DFT results

B-doped Σ7 (21-30)[0001] symmetric tilt grain boundary of hcp Ru, area per solute atom of 0.61 nm² by RPBE (remark: the same calculation in r2SCAN missed its lab check) => segregation energy from an interstitial site in bulk Ru (negative if bound) (most stable site) -1.76 eV